We ran r2SCAN meta-GGA on Co3Ru3Ge2Si (space group P-62m) (remark: doubtful: the cell and its end members may not have kept one structure) and found that its mixing enthalpy with respect to P$\bar{6}$2m Ru$_{6}$Ge$_{2}$Si and P$\bar{6}$2m Co$_{6}$Ge$_{2}$Si is -51.63 meV per atom.